First-principles data

Q: What does DFT (r2SCAN) give for (100) cleavage of SiC [F-43m, No. 216] (remark: this method missed its lab check; may depend on the slab's thickness; leaves out plastic flow and lattice trapping)?
A: The Griffith mode-I fracture toughness (lowest over the crack front's directions) is 1.77 MPa m^0.5 and the Griffith mode-I fracture toughness (highest over the crack front's directions) is 1.80 MPa m^0.5.